Simulation summary

Calculations on NbWSi4 (C2/m) (-2% biaxial strain in the (001) plane) with AM05 yield a calculated band gap of 0.00 eV. Calculations on ordered Ba0.5Sr0.5Bi3 (P4/mmm, No. 123) (-1% uniaxial strain along [100]) with PBE yield a uniaxial stress, positive in tension of -0.148 GPa. Calculations on Cu7InO4 (C2/m, No. 12) with PBEsol (remark: doubtful: the gap is so narrow that the bands may be inverted) yield a hole mass (harmonic mean over directions) of 1.388 m_e. Calculations on CoPtAgAl (P4mm) with SevenNet-l3i5 (machine-learned potential) (remark: without LO-TO splitting) yield a top optical phonon of 318 cm-1. Calculations on H4MnO2BrCl (Cm) with r2SCAN yield a net moment of 0.56 μB/atom. Calculations on a two-dimensional structure of iridium oxide (+2% biaxial strain in its plane) with MACE-MPA-0 (machine-learned potential) yield an energy relative to the unstrained cell of 10.29 meV/atom and a mean in-plane stress, positive in tension of 2.782 N/m. With PBEsol, we obtain for ordered SnZr0.5Ti0.5O3 (P4mm, No. 99) an energy of formation of -2.44 eV/atom. With LDA, we obtain for Al3B5N8 (P3m1, No. 156) (remark: doubtful: it includes the strain energy of another functional's geometry) an energy of formation of -0.84 eV/atom. Calculations on ditungsten carbide (Pnnm, No. 58) with LDA (VWN) yield a density of states within about 0.2 eV of the Fermi level of 0.508 states/eV per atom. Calculations on B3N2P (Imm2, No. 44) with PET-MAD-S 1.6 (machine-learned potential) yield an energy of formation of -0.59 eV/atom. With revPBE, we obtain for Al4Rh (I4/m, No. 87) a density of states within about 0.2 eV of the Fermi level of 0.359 states/eV per atom. With PBE+U, we obtain for NiCuSr4O6 (Cmcm, No. 63) a lattice constant a of 12.58 Å, a lattice constant b of 5.374 Å and a lattice constant c of 10.73 Å.